r²SCAN + spin-orbit coupling gives triclinic C₁₆H₁₈N₂ (No. 2) a valence-band spin-splitting energy of 0.00 meV, a linear-in-k valence-band spin-splitting parameter of 0.00 eV Å, a conduction-band spin splitting of 0.00 meV and a linear spin-splitting coefficient of the conduction band of 0.00 eV Å.